We ran transition-state theory on optB88-vdW//r²SCAN+rVV10 on the reaction O-H* + MoO2Cl2 → O-MoO2Cl* + HCl at a full inhibitor layer of 3-hexyne (bound by hexyne + H* → C6H11*; 2.5 per nm²), less one molecule per cell, on amorphous HfO2 with 6.7 OH/nm² (10 Pa gas pressure, 1.19 nm² cell) (remark: not checked against measurements; from a constrained structure, not a true saddle; one patch of a glass that a learned potential made; with estimated vibrations) and found that its log10 of the net turnover frequency in s⁻¹ at 250 °C, neglecting competing reactions is 4.2, its log10 of the net turnover frequency in s⁻¹ at 400 °C, neglecting competing reactions is 4.2 and its log10 of the net turnover frequency in s⁻¹ at 550 °C, neglecting competing reactions is 4.1.